First-principles data

Task: estimate the r2SCAN+rVV10 result for a single N adatom on monolayer MoSe2 (remark: the adatom is metastable, as it's lower once it enters or rearranges the surface).
Answer: d_min(adatom–Mo) at the lowest-energy adsorption site 2.01 Å, Δz from the clean surface's topmost atom, at the most stable binding site -1.66 Å, QTAIM (Bader) charge at the minimum-energy site -1.05 e and Hirshfeld spin moment (absolute value) of the adsorbed atom at its global-minimum adsorption site 0.54 μB

Q: What does r2SCAN+rVV10 give for a Fe adatom on Mo(211) (remark: the slab's magnetism may be an artefact)?
A: The d_min(adatom–Mo) at the lowest-energy adsorption site is 2.43 Å, the Δz from the clean surface's topmost atom, at the most stable binding site is 1.14 Å, the QTAIM (Bader) charge at the minimum-energy site is -0.07 e and the Hirshfeld spin moment (absolute value) of the adsorbed atom at its global-minimum adsorption site is 3.12 μB.